At the DFT-LDA level, rhombohedral NaRhS$_{2}$ [#166] shows a stiffness matrix element C13 of 48.77 GPa, a stiffness matrix element C33 of 82.47 GPa, a stiffness matrix element C44 of 32.12 GPa, a Voigt-Reuss-Hill Poisson ratio ν$_{VRH}$ of 0.287, a polycrystalline longitudinal sound velocity of 5.238 km/s and a v$_{t}$ (polycrystal) of 2.863 km/s.